DFT results

compound & space group & case & functional & intragrain lattice thermal conductivity along a for a grain size of 100 nm [W m⁻¹ K⁻¹] & κ$_L$ ∥ b (within one 100 nm grain) [W m⁻¹ K⁻¹] & c-axis κ$_{ph}$ within one 100 nm crystallite [W m⁻¹ K⁻¹] \\
\hline
hexagonal NiSe & P63/mmc & at 600 K & DFT (r2SCAN) & 2.3 & 2.3 & 2.2 \\
indium aluminum telluride (InAlTe$_3$) & Cc & T/K = 300 & r2SCAN+rVV10 & 1.5 & 1.1 & 1.8 \\
Cu$_3$VTe$_2$S$_2$ & Cmm2 & T/K = 300 & DFT (r2SCAN) & 4.1 & 3.8 & 3.3 \\
monoclinic AgF6KRb & Cm, monoclinic & temp. 300 K & DFT (r2SCAN) & 0.84 & 0.90 & 0.64 \\
strontium magnesium phosphide (Sr$_2$Mg$_2$P$_3$) & C2/m & T/K = 600 & DFT (r2SCAN) & 1.1 & 1.8 & 1.2 \\
ZnAl$_2$Se$_2$S$_2$ & C2 & T/K = 600 & DFT (r2SCAN) & 2.6 & 3.0 & 2.8 \\
21R-silicon carbide & - & T/K = 600 & DFT (r2SCAN) & 68 & 68 & 44 \\
aluminum molybdenum oxide (AlMoO$_3$) & P2$_1$/m & T/K = 300 & r2SCAN+U & 11 & 24 & 6.4 \\